Calculated properties

- 3C-silicon carbide [F4̄3m], substitutional B impurity at the C site, 3C polytype, charge +1, spin 1, about C3v symmetry, nucleus: Si with 3 C at 1.86 to 1.88 Å and 1 B at 2.02 Å, 2.02 Å from the atom with the most spin, mean of 3 alike: HSE06 (remark: the ground state is unsure) Voronoi spin population of the atom 0.095 electrons, p contribution to the site's PAW-sphere spin magnetisation 0.050 electrons, atomic d spin population ρd (PAW sphere) 0.020 electrons
- silicon (Si), interstitial As atom, charge 0, spin 1/2, about Cs symmetry, nucleus: Si with 4 Si at 2.31 to 2.36 Å, 3.77 Å from the atom with the most spin, mean of 2 alike: PBEsol on HSE06 geometries Voronoi spin population of the atom 0.017 electrons